First-principles data

Compound & Symmetry & System & Theory & Remark & Result \\
\hline
atomic N adsorbed on Si(111), with one F on each top Si atom & - & 0.87 adsorbates per nm² & RPBE-D3//r2SCAN+rVV10 & not checked against measurements; an idealized termination & adsorption energy (negative if bound) -4.06 eV; adsorption energy (against half a free N2 molecule) 1.00 eV \\
amorphous-phase Si$_{2}$N$_{2}$O & - & reaction Si-O + CH3OH → Si-OCH3 + H-O of one molecule with one Si-O bond, one bond chosen as representative, 1.61 Å long, coordination 3 O + 1 N at the attacked Si and 2 Si at the leaving O, angle at that O 114° & PBE0-D3(BJ) on r2SCAN+rVV10 geometries & the same calculation in r2SCAN+rVV10 missed its lab check on reaction energies; a learned potential made the glass; the attacked bond doesn't fully break & reaction energy (from the free gas and the empty glass, negative if favourable) 1.95 eV \\
pre-reactive complex in the gas-phase reaction of NbBr$_{5}$ with (CH$_{3}$)$_{3}$CNH$_{2}$ forming Nb((CH$_{3}$)$_{3}$CNH)Br$_{4}$ and HBr & - & singlet state & ωB97M-V//ωB97X-D3(BJ) & not checked against measurements & enthalpy at 298 K relative to the separated reactants -113.8 kJ/mol \\
bare (110)-oriented RuAl surface & - & ordered monolayer of the carboxylic acid C13H26O2 (R-COOH → RCOO* + ½ H2, R = dodecyl), coverage 3.19 molecules nm⁻², 2 per surface cell & r2SCAN+rVV10 on rev-vdW-DF2 geometries & not checked against measurements; r2SCAN+rVV10's magnetism here may be an artefact & reaction energy per molecule (from the uncoated surface and the gas, negative if favourable) -2.25 eV; work function of the uncoated surface 4.81 eV \\
amorphous indium gallium zinc oxide with an atomic ratio of In:Ga:Zn = 2:3:1 & - & O atom (bonded to 1 In, 1 Ga and 1 Zn; 3.61 Å from the defect) at interstitial H (charge -1; as H on metal; nearest metals Ga at 1.6 Å, In at 1.9 Å, Ga at 2.9 Å, In at 3.3 Å and Ga at 3.4 Å) & HSE06 on r2SCAN geometries & such values missed their lab check; a learned potential made the glass; usually not the lowest form at this charge; includes a lasting rearrangement of the glass & quadrupole coupling C_Q of ¹⁷O 6.19 MHz \\
bilayer of GaSe-type GaInS2 (S-In-Ga-S from the bottom) on GaSe-type GaInS2 (S-Ga-In-S from the bottom) sliding from AbbA BccB to AbbA CaaC stacking & - & site order: bottom to top, uppercase = anion & r2SCAN+rVV10 & not checked against measurements; the shear stress is rough & peak interlayer shear stress 281 MPa \\
gas-phase ion-pair formation e⁻ + La(NH2)(OEt)2 → La(OEt)2⁺ + NH2⁻ + e⁻ & - & - & PBE0-D3(BJ)//ωB97X-D3(BJ) & not checked against measurements & thermochemical threshold energy at 0 K 7.92 eV \\
amorphous oxide of In and Ga in the atomic ratio 3:1 & - & O atom (bonded to 4 In at 2.09 to 2.56 Å), pristine, quenched model 6 & DFT-r2SCAN & such values missed their lab check; a learned potential made the glass; the sign means little, as η is near 1 & quadrupole coupling C_Q of ¹⁷O -2.39 MHz; field-gradient asymmetry η 0.96 \\
amorphous oxide of In and Ga in the atomic ratio 1:5 & - & nearest metal to an H on metal at interstitial H (charge -1) & HSE06 ΔSCF on r2SCAN geometries & not checked against measurements; a learned potential made the glass; without the cell's charged background, about 0.2 eV higher per unit of positive charge; some sites include a lasting rearrangement of the glass; most sites probably have a lower form & core-level Ga 2p binding-energy shift (relative to its element's mean in the defect-free film, mean over 29 sites where that is Ga) -0.33 eV; core-level Ga 2p binding-energy shift (relative to its element's mean in the defect-free film, lowest of 29 sites where that is Ga) -0.68 eV; core-level Ga 2p binding-energy shift (relative to its element's mean in the defect-free film, highest of 29 sites where that is Ga) 0.26 eV; core-level Ga 2p binding-energy shift (relative to its element's mean in the defect-free film, mean over the 14 sites where it's bonded to 3 O and 1 H) -0.28 eV; core-level Ga 2p binding-energy shift (relative to its element's mean in the defect-free film, mean over the 11 sites where it's bonded to 4 O and 1 H) -0.38 eV; core-level Ga 2p binding-energy shift (relative to its element's mean in the defect-free film, mean over the 4 sites where it's bonded to 5 O and 1 H) -0.37 eV \\
initially bare Ru(0001), then modified (added O: 1.3 per nm²) & - & recoil ejection of Ru from the surface, kick along the outward normal to the Ru atom, which has 9 Ru-Ru and 1 Ru-O bonds to the surface and lies 1.09 Å below the highest atom, 0.76 nm² cell at 0 K, one trajectory after a recoil of 9.393 eV & r2SCAN molecular dynamics & - & gain in potential energy (at 13.97 fs) 1.31 eV; gain in potential energy (at 25.96 fs) 2.20 eV; gain in potential energy (at 41.66 fs) 3.69 eV; gain in potential energy (at 59.2 fs) 5.13 eV; gain in potential energy (at 77.2 fs) 6.25 eV; gain in potential energy (at 101.2 fs) 7.18 eV \\
Ce-alloyed polar Pca2₁ HfO$_{2}$ with Ce on 6.25% of cation sites & - & (001) epitaxial film, biaxial strain of +1%, alloy modelled by one Hf$_{30}$Ce$_{2}$O$_{64}$ SQS, spatially uniform switching by oxygen transit through the metal planes, via Pbcm & r2SCAN+rVV10 & this method missed its lab check; real films switch at far lower fields & intrinsic coercive field from the path's steepest slope (forward) 16.6 MV/cm; intrinsic coercive field from the path's steepest slope (backward) 16.6 MV/cm \\
amorphous oxide of In and Zn in the atomic ratio 5:1 & - & O atom (bonded to 3 In and 1 Zn; 2.71 Å from the defect) at an O vacancy holding one H (charge +1; as H on metal; the missing O was bonded to 3 In; nearest metals In at 2.0 Å, In at 2.3 Å, In at 2.3 Å, Zn at 3.0 Å and In at 3.4 Å) & DFT-r2SCAN & not checked against measurements; a learned potential made the glass; without the cell's charged background, about 0.2 eV higher per unit of positive charge; with the core hole its sign may differ & initial-state O 1s binding-energy shift (relative to its element's mean in the defect-free film) 0.35 eV; initial-state O 1s binding-energy shift (relative to the same atom without the defect) 0.32 eV \\
amorphous oxide of In and Zn in the atomic ratio 1:5 & - & Zn atom (bonded to 5 O at 1.94 to 2.49 Å), pristine, quenched model 3 & DFT-r2SCAN & such values missed their lab check; a learned potential made the glass & quadrupole coupling C_Q of ⁶⁷Zn -21.4 MHz; field-gradient asymmetry η 0.58 \\
(0001)-oriented α-Al$_{2}$O$_{3}$ with a hydroxylated surface (15.3 bridging OH sites/nm²) & - & band of the symmetric Si-O stretch of O bonded to C and Si (mixed with the skeletal bend at Si bonded to C and three O; the higher in wavenumber of 2 such; one mode per cell) at the reacting site after the step O-H* + SiPh(OMe)3 → O-SiPh(OMe)2* + MeOH, computational cell 1.4 nm² in area & DFT-PBEsol & the product may have lower forms & mean length of the stretching bonds 1.665 Å \\
an extra Co atom in amorphous SiO2 of low density & - & mean over cells' lowest sites & r2SCAN+rVV10 on r2SCAN geometries & not checked against measurements; the glass is a bond-switching model & transition level above valence band (+2/+1) 1.62 eV; transition level above valence band (+1/0) 4.03 eV; transition level above valence band (0/-1) 5.04 eV \\
(Li, Nb)-codoped w-GaN with Li on 4.17% and Nb on 4.17% of cation sites & - & 0 GPa, one Ga$_{44}$Li$_{2}$Nb$_{2}$N$_{48}$ quasirandom supercell, spatially uniform +P to −P switching through P6_3/mmc & r2SCAN+rVV10 & not checked against measurements & switching barrier 383.1 meV per formula unit; energy of the reversed state relative to the start, with the dopants left in place 2.7 meV per formula unit; spontaneous polarization (half the charge switched along c) 132.2 μC/cm² \\
cubic Rh (rhodium) & Fm$\bar{3}$m, cubic & randomly placed S atoms on Rh sites, 2.9 defects per 100 lattice sites, static lattice, directionally averaged & r2SCAN + Kubo-Greenwood on PBEsol geometries & not fully relaxed & residual resistivity 12.2 μΩ cm; residual resistivity per defect concentration 4.2 μΩ cm per % of sites \\
reaction TaH2(NH2)Cp2* → TaH2Cp2* + NH2* on N-terminated ε-TaN(10-11) & - & - & rev-vdW-DF2 & this method missed its lab check; the barrier may be too low, as DFT didn't follow the whole path & activation barrier from the adsorbed reactant 1.12 eV \\
amorphous oxide of Ga and Zn in the atomic ratio 5:1 & - & O atom (bonded to 3 Ga; 3.15 Å from the defect) at interstitial H (charge +1; as a hydroxyl; nearest metals Ga at 2.4 Å, Ga at 2.5 Å, Ga at 2.5 Å, Zn at 3.0 Å and Ga at 3.1 Å) & DFT-r2SCAN & not checked against measurements; a learned potential made the glass; without the cell's charged background, about 0.2 eV higher per unit of positive charge; with the core hole its sign may differ & initial-state O 1s binding-energy shift (relative to its element's mean in the defect-free film) 0.78 eV; initial-state O 1s binding-energy shift (relative to the same atom without the defect) 0.27 eV \\
hexagonal MoC (molybdenum monocarbide) & P$\bar{6}$m2, hexagonal & Os diffusion by exchange with a vacancy, substituting for C, as a complex with a vacant C site & optB86b-vdW on r2SCAN geometries & not checked against measurements; the host rearranges differently round the pair and the lone vacancy & solute-vacancy binding energy (positive if they attract) 1.38 eV \\
elementary step Ti(CH$_{3}$)Cl$_{3}$* ⟶ TiCl$_{3}$* + CH$_{3}$* on Al$_{3}$Ti(110) (Al termination) precovered with 5.7 C$_{2}$H$_{5}$/nm² & - & slab area 1.4 × 10⁻¹⁴ cm² per cell & rev-vdW-DF2 & this method missed its lab check on clean surfaces' barriers; an adsorbed state may be short-lived; the program warned about an electronic state; the layer rearranges into a higher form than its reference, and a lower one may exist; a lower path may have been missed; only an estimate, as no saddle converged & activation barrier from the adsorbed reactant 1.97 eV \\
O diffusion within the Σ5 symmetric tilt grain boundary with (210) boundary plane and [001] tilt axis in fcc Ag & - & - & DFT-r2SCAN & this method missed its lab check & migration barrier of the interstitial O (along [001]) 0.22 eV; migration barrier of the interstitial O (along [1-20]) 0.30 eV \\
Ga-site vacancy with 3 H atoms added, near the interface of Al$_{2}$SiO$_{5}$ on (0001) GaN & - & 3.5 Å inside GaN from interface 1, Al$_{2}$SiO$_{5}$/GaN on the (0001) Ga face & HISS & one site in one model; one charge is only metastable; includes a wider rearrangement of the stack; an unsure charge correction; its depth differs with its charge; the same calculation in HSE06 missed its lab check & transition level above valence band of GaN (+2/+1) -0.42 eV \\
vacancy-compensated Ba-doped Pca2₁ Hf$_{0.25}$Zr$_{0.75}$O$_{2}$, Ba on 3.12% of cation sites and vacancies on 1.56% of O sites & - & at zero stress, one Zr$_{24}$Hf$_{7}$BaO$_{63}$ SQS realization, spatially uniform switching, roles of polar and spacer layers exchanged & HSE06 on r2SCAN+rVV10 geometries & not checked against measurements & switching barrier 54.4 meV per formula unit \\